{"formula": "bare monoclinic ZrO2(-111)", "case": "surface Zr atom (bonded to 6 O, and to O of the adsorbate; 1.2 Å below the adsorbate-free surface's top heavy atom) beside reacted H2O (split into OH (on Zr) and H (on O)), coverage 0.75 per nm²", "xc": "r2SCAN on r2SCAN+rVV10 geometries", "remark": "other products may be lower", "ground-state Bader charge of Zr [e]": 2.66, "atoms-in-molecules (AIM) charge on Zr with the core vacancy present and its charge counted [e]": 2.71}